First-principles data

gas-phase ion-pair formation e⁻ + Ti(SiH3)(OMe)3 → Ti(OMe)3⁺ + SiH3⁻ + e⁻ by r2SCAN-D4//ωB97X-D3(BJ) (remark: not checked against measurements) → 0 K thermochemical threshold energy 7.23 eV
HfO2 (space group P21/c, no. 14), baddeleyite cell with a < b < c and monoclinic angle 100°, under isotropic tensile stress by r2SCAN (remark: on a k-mesh that may miss the band edges) → theoretical E_g at 0% average linear strain 4.55 eV, theoretical E_g at 0.8% average linear strain 4.54 eV, theoretical E_g at 1.4% average linear strain 4.54 eV, theoretical E_g at 1.7% average linear strain 4.55 eV, theoretical E_g at 2% average linear strain 4.55 eV, theoretical E_g at 2.5% average linear strain 4.60 eV
gas-phase dissociation HfCl3(NMe2)⁺ → HfCl2(NMe2) + Cl⁺ by ωB97M-V//ωB97X-D3(BJ) (remark: not checked against measurements) → dissociation energy at 0 K 9.76 eV
Ruddlesden-Popper Sr2TiO4 with Sr-site Ca substitution (x = 4/4 per formula unit), lowest arrangement found, stress-free, space group P-421m, the ideal Ruddlesden-Popper cell's axes a ≤ b by PBEsol (remark: the same calculation in r2SCAN+rVV10 missed its lab check) → polar soft-mode frequency ω_SM along a 147 1/cm, b-axis soft-mode frequency 147 1/cm, soft-mode frequency (E ∥ c) 181 1/cm, relative contribution of the soft mode to the lattice dielectric constant along a 0.64, Δε_soft/ε_ion along b 0.64, Δε_soft/ε_ion along c 0.11
Mo3Al (space group Pm-3n, no. 223), Ni atom occupying a Mo lattice site (Ni_Mo) by r2SCAN → Ω_rel (supercell size: 216 sites) -3.3 Å³, nearest defect atom–Mo distance 2.49 Å, Bader charge on the Ni point-defect atom -0.64 e
amorphous Al2O3 surface at a coverage of 7.2 OH per nm², Si atom (bonded to N and 3 C) of intact adsorbed SiMe3(NMe2), coverage = 0.90/nm2 by PBEsol ΔSCF on r2SCAN+rVV10 geometries (remark: not checked against measurements; one small patch, and a learned potential made the glass; the surface is metastable, as it has a lower form) → Si 2p3/2 CLS (reference: Si bonded to N and 3 C in SiMe3(NMe2) vapor) 0.39 eV
AlAs, Co interstitial (Co_i) by r2SCAN → nearest-neighbor Co-Al distance (charge state +1) 2.52 Å
gas-phase reaction CF3C(O)CCOH → OHCCCO + CF3 by ωB97M(2)//PBE0-D3(BJ) (remark: not checked against measurements) → reaction enthalpy at 298 K 311.2 kJ mol⁻¹
bare Pt(111), reaction Ru(tmm)(CO)3 → Ru(tmm)(CO)2* + CO* (Ru(tmm)(CO)3 = tricarbonyl(trimethylenemethane)ruthenium) at a full inhibitor layer of bis(dimethylamino)dimethylsilane (bound by SiMe2(NMe2)2 → SiC6H17N2* + ½ H2; 1.2 per nm²), 1.67 nm² cell by r2SCAN+rVV10 → Ru–C distance of the forming or breaking bond in the activated complex 2.21 Å, Ru–Pt distance of the forming or breaking bond in the activated complex 2.78 Å, C–Pt distance of the forming or breaking bond in the activated complex 2.05 Å
diamond (C), N interstitial (N_i), minimum-energy configuration at every charge state by DD-r2SCAN → P_min (q = +1, E_F at VBM), lowest principal value of the elastic dipole tensor P_ij (P > 0 for expansion) 10.2 eV, middle principal elastic dipole moment at charge +1, Fermi level at VBM (sign convention: positive expands the crystal) 18.7 eV, most positive principal value of the elastic dipole tensor for charge state +1, Fermi level pinned at the VBM (positive for an expansive defect) 57.3 eV
gas-phase electron-impact dissociative ionization e + FeF2(CO)2 → FeF(CO)2⁺ + F + 2e by PBE0-D3(BJ)//ωB97X-D3(BJ) (remark: not checked against measurements) → 0 K thermochemical threshold energy 12.06 eV
[Ce(H2PO4)(H2O)7]²⁺(aq), square antiprismatic, doublet, ligand bound by 1 phosphoryl O, protonated at phosphoryl O ×2; ligand, in any protonation state: phosphate by B3LYP-D4/C-PCM with 12 explicit outer waters → mean coordination bond length ⟨Ce–O(phosphoryl)⟩ 2.413 Å, mean bond length ⟨Ce–O_w⟩ 2.594 Å, hydrogen-bond number N_HB (donor: solute, acceptor: outer waters) 13, H-bond count with outer waters (solute as acceptor) 5
clean (111) surface of rhodium, N atom (in C8H24N4Ta; bonded to 2 C and Ta; N-C 1.44 Å, N-Ta 2.06 Å) of reacted Ta(NMe2)5 (split into C8H24N4Ta (on Rh) and C2H6N (on Rh)), coverage = 1.01/nm2 by r2SCAN ΔSCF on r2SCAN+rVV10 geometries (remark: not checked against measurements; other products may be lower) → initial-state part of the N 1s shift (relative to N bonded to 2 C and Ta in gaseous Ta(NMe2)5, the mean over its unlike such atoms, after adding the adsorbate-free surface's work function) 1.81 eV
unsupported (011) nanosheet comprising 3 cationic layers of m-Hf0.5Zr0.5O2 (P21/c), Hf and Zr ordered on alternating planes, unpassivated by PBEsol on r2SCAN+rVV10 geometries (remark: not checked against measurements) → surface energy (mean of both faces) 1.6 J m⁻², ΔE vs. bulk monoclinic (P21/c) 1287.4 meV per cation, magnitude of the vacuum-level step across the film 0.70 eV
an O vacancy near the interface of Al2O3 on Al0.25Ga0.75N(0001), 2.7 Å into the amorphous Al2O3 from interface 1, the Ga face, (0001), of Al0.25Ga0.75N against Al2O3, at a site bonded to 4 Al by HISS (remark: one site in one model; one charge is only metastable; not converged with the cell's size; a lower structure may be missing; the same calculation in HSE06 missed its lab check) → (+2/+1) charge transition level above the VBM of Al0.25Ga0.75N 4.85 eV
a-InGaZnO (In:Ga:Zn = 10:1:1), In atom (bonded to 6 O at 2.09 to 2.27 Å), quenched sample no. 3, free of defects by LAK on r2SCAN geometries (remark: such values missed their lab check, which had only other elements; a learned potential made the glass) → C_Q(¹¹⁵In) 229 MHz
Au (space group Fm-3m, no. 225), hop of a single Ta impurity into an adjacent Au vacancy, jump vector (0, 0.5, 0.5) in fractional coordinates, jump length 2.92 Å by RPBE (remark: not checked against measurements; may depend on the cell's size) → saddle-point energy relative to the initial state 1.29 eV
bare C54-TiSi2(001), full inhibitor layer of butanal (bound by butanal → C4H7O* + H*), 1.57 nm² cell, 3.8 molecules per nm² by r2SCAN+rVV10 (remark: this method missed its lab check on layers' densities and losses; the slab has a lower form) → average ΔE of reaction per molecule -1.68 eV, reaction energy for re-adsorption of the most weakly bound molecule -1.10 eV
cleavage of free WHF⁺ into WF and H with the charge retained on the H fragment by ωB97M-V//ωB97X-D3(BJ) (remark: not checked against measurements) → dissociation energy at 0 K 8.32 eV
ordered Ge0.25Si0.75 (space group P-4m2, no. 115), Fe atom occupying a Si lattice site (Fe_Si), ordered alloy, Wyckoff 2g, site coordination 2 Si + 2 Ge, d_avg = 2.38 Å by r2SCAN with HSE06 band edges (remark: such peaks were too low in GaN; this method missed its lab check on levels) → emission peak energy for radiative hole capture in charge state -1 0.45 eV
polar o-phase of ZrO2 (Pca2₁), (011) film, -1% epitaxial strain by PBEsol (remark: not checked against measurements) → a-axis length 5.204 Å, lattice parameter b 5.052 Å, c 5.065 Å
Ru2Si (space group Pnma, no. 62), freestanding [001]-oriented nanowire, 0.45 nm in diameter,, 9 atoms/cell, cell formula Ru6Si3 by PBEsol on rescaled r2SCAN geometries (remark: partly reconstructed from the ideal cut) → max. site magnetic moment 0.70 Bohr magnetons, algebraically smallest magnetic moment on any atom (largest moment defined as positive) -0.26 Bohr magnetons, signed sum of atomic magnetic moments in the 9-atom cell 0.75 Bohr magnetons
GaN, B atom occupying a Ga lattice site next to a Mg atom occupying a Ga lattice site (B_Ga–Mg_Ga), charge -1, C1 symmetry, local vibrational mode: the 8th highest of 8, in a phonon gap by r2SCAN (remark: its lab check passed, but had no case like this) → change in harmonic wavenumber when the defect's boron-11 atom is replaced by boron-10 4.2 1/cm
amorphous Si3N4 surface with 4.3 NH2 nm⁻² and 4.3 NH nm⁻², reaction N-H* + Zr(NMe2)4 → N-Zr(NMe2)3* + HNMe2 (Zr(NMe2)4 = tetrakis(dimethylamido)zirconium), 1.16 nm² supercell, gas pressure 10 Pa by transition-state theory on ωB97M-V//r2SCAN+rVV10 (remark: r2SCAN+rVV10 missed its lab check on sticking probabilities; crowded by its periodic images; includes a surface proton's move; its edge-sharing tetrahedra may be unusually reactive; one patch of a glass that a learned potential made; the slab has a lower form) → log10 of the site-normalized net reaction rate in s⁻¹ at 150 °C, with competing channels neglected 4.1, log10 of the site-normalized net reaction rate in s⁻¹ at 250 °C, with competing channels neglected 2.9, log10 of the site-normalized net reaction rate in s⁻¹ at 350 °C, with competing channels neglected 1.4, log10 of the site-normalized net reaction rate in s⁻¹ at 450 °C, with competing channels neglected 0.4